Calculated properties

tetragonal Tc(CO)₃(OH)·H₂O in I-4 by r2SCAN+rVV10 -> hole effective mass m_h* in the (001) plane 38 mₑ
monoclinic KMgInCl₄ in P2₁/m by r2SCAN+rVV10 -> m*_h,b 1.2 mₑ, hole effective mass at 8 degrees from the direction perpendicular to the ab plane 1.8 mₑ, hole effective mass at 8° from the a axis 7.0 mₑ
triclinic Tl₂InVCl₆ in P-1 by r2SCAN+U+rVV10 -> hole effective mass at 22 degrees from the direction perpendicular to the bc plane 2.5 mₑ, hole mass m_h at 19 degrees from [01−1] 3.5 mₑ, hole mass m_h at 12 degrees from [011] 5.9 mₑ
monoclinic Cs₃InO₃ in P2₁/c by r2SCAN+rVV10 -> hole effective mass at 14 degrees from the direction perpendicular to the bc plane 12 mₑ, m*_h,b 14 mₑ, hole effective mass at 14 degrees from the crystallographic c direction 19 mₑ